| Crystal | Space group | System | Functional | Result |
|---|---|---|---|---|
| trigonal Bi₂PtNi(112̄0) slab | P3̄m1, trigonal | 10.7 Å film | r²SCAN | mean nearest-neighbour distance 2.660 Å; film thickness measured between the outermost atomic centers 8.599 Å; min. internuclear distance 2.587 Å |
| Fe5Sn | C2/m | (100) surface, 14.3 Å film | r²SCAN | mean nearest-neighbour distance 2.459 Å; film thickness measured between the outermost atomic centers 13.12 Å; min. internuclear distance 2.310 Å |
| hexagonal Co (cobalt metal) | P6/mmm, hexagonal | (101̄1) facet, 9.8 Å film | PBEsol | mean nearest-neighbour distance 2.310 Å; film thickness measured between the outermost atomic centers 8.111 Å; min. internuclear distance 2.265 Å |
| tetragonal CoRh(100) slab | I4₁/amd, tetragonal | 7.2 Å film | PBEsol | mean nearest-neighbour distance 2.500 Å; film thickness measured between the outermost atomic centers 5.429 Å; min. internuclear distance 2.496 Å |
| Nb2Ir2In | P4/mbm | (100) surface, 7.7 Å film | r²SCAN | mean nearest-neighbour distance 2.697 Å; film thickness measured between the outermost atomic centers 5.877 Å; min. internuclear distance 2.629 Å |
| tetragonal Cu₄AuY₅(110) slab | P4/mmm, tetragonal | 9.8 Å film | r²SCAN | mean nearest-neighbour distance 2.837 Å; film thickness measured between the outermost atomic centers 7.635 Å; min. internuclear distance 2.800 Å |
| orthorhombic PtLu₂(010) slab | Pnma, orthorhombic | 4.6 Å film | r²SCAN | mean nearest-neighbour distance 2.698 Å; film thickness measured between the outermost atomic centers 2.640 Å; min. internuclear distance 2.698 Å |
| AuSn4 | - | (010) film, about 12 Å thick, with Sb for the outermost Sn | PBEsol | mean nearest-neighbour distance 2.872 Å; height difference Δz between the highest and lowest atoms 9.062 Å; nearest-neighbour separation between a substitutional atom and the host film 2.873 Å |